{"compound": "Ta5NbC2N4", "space_group": "Imm2", "method": "DFT (PBEsol)", "remark": "doubtful: it includes the strain energy of another functional's geometry", "energy relative to the composition-weighted average of Ta3CN2 and Nb3CN2 in their Amm2 forms [meV per atom]": -6.124}